Simulation summary

We ran r2SCAN on the (101) surface of BaCu2O2 [I41/amd] (ending in half a plane of Cu over BaO) and found that its perpendicular relaxation of the outermost copper atoms away from the slab's central plane is -1.15 Å.
When CrSnGeO6(110) [P42nm, tetragonal] (terminated by 2 O, with O beneath) is calculated with r²SCAN+U, the perpendicular relaxation of the outermost oxygen atoms away from the slab's central plane is -0.05 Å.